Within r²SCAN, Zr₂FeSb (space group P2₁/m, #11) is found to have a formation energy of -0.45 eV per atom.
Within r2SCAN+rVV10, BaLa₄Se₅ (space group C2/m, #12) is found to have a L* (CIELAB colour) of 52, a CIELAB a* (+ red, − green) of -7, a CIELAB b* of 24 and a CIELAB chroma C* of 25.
Hf₂IrSi₂ (space group Immm, #71) was studied in r²SCAN, where its Drude plasma energy ħΩ_p equals 3.87 eV, its rms Fermi velocity ⟨v_F²⟩^(1/2) equals 4.22 ×10⁵ m/s, its ρλ equals 15.0 ×10⁻¹⁶ Ω m², its minimum unscreened plasma frequency equals 2.98 eV, its largest principal plasma frequency equals 4.86 eV and its resistivity–mean free path product along the best axis equals 9.97 ×10⁻¹⁶ Ω m².
Within r2SCAN+U, CaCrP₂O₇ (space group P2₁/c, #14) is found to have a m_e* of 5.90 m₀.
In₂Rh₂O₇ (space group Fd3̄m, #227) was studied in r²SCAN, where its main component V_zz of the EFG tensor at In equals -10.6 ×10²¹ V/m², its asymmetry parameter of the electric field gradient at In equals 0.00, its magnitude of C_Q(In) equals 198 MHz, its position of the highest-frequency peak in the indium NQR spectrum equals 33.1 MHz, its main component V_zz of the EFG tensor at Rh equals -6.89 ×10²¹ V/m² and its asymmetry parameter of the electric field gradient at Rh equals 0.00.
Within r2SCAN+U, Zn₂VO₄ (space group P4₁22, #91) is found to have a largest spin magnetic moment in an atom-centered sphere of 0.81 Bohr magnetons, a mean spin-splitting energy over the uppermost 1 eV of the occupied bands of 0.012 eV, a splitting between spin-up and spin-down bands averaged over the bottom 1 eV of empty states of 0.007 eV and an energy by which the best altermagnetic configuration is favored over the best non-altermagnetic one of 0.5 meV per magnetic atom.
Within r2SCAN+U, RbPb₂CeBr₈ (space group P2/m, #10) is found to have a mean atomic volume of 39.2 A^3/atom.
Within r²SCAN, Li2ZnSi (space group P63/mmc) is found to have a width of the hyperbolic frequency range of 0.22 eV and an avg. Im ε_inter for λ from 800 to 2500 nm of 1.3.